First-principles data

According to HSE06-D3(BJ) on r2SCAN+rVV10 geometries, an antiparallel bilayer of MgCl2 on GaS midway between AbbA BaC and AbbA CbA stacking (registry given bottom first, anions in caps, strained to a shared lattice constant a) (remark: not checked against measurements; sensitive to the layer spacing, which this method didn't relax) has an energy relative to AbbA BaC stacking of 12.79 meV per unit cell.
According to r2SCAN + T-matrix and Boltzmann transport, an interstitial Fe atom (Fe(i)) in β-gallia (space group C2/m, No. 12) (defect conc. 1E20/cm3, q = +3, 5 unpaired e⁻, excl. free-carrier scattering) (remark: this method missed its lab check on dopants that give free carriers; the defect's scattering is probably a little low; leaves out scattering by the defect's spin or reorientation; the longest shear waves are probably too slow) has a mean phonon-defect scattering rate (1 THz) of 2.4 ns⁻¹.